Calculated properties

Within HISS, an O vacancy with added NH near the interface of amorphous SiO2 on amorphous InGaZnO4 (model 2) (0.5 Å into the amorphous InGaZnO4 from interface 2) (remark: one site in one model; the defect moves or rebonds away from this site; a lower structure may be missing; the passivant doesn't stay bonded at the defect; not checked against measurements) is found to have a binding energy (positive if bound) relative to a free NH radical (charge +2 before and after) of 1.81 eV and a binding energy (positive if bound) relative to a free NH radical (Fermi level at the VBM of amorphous InGaZnO4) of 1.81 eV.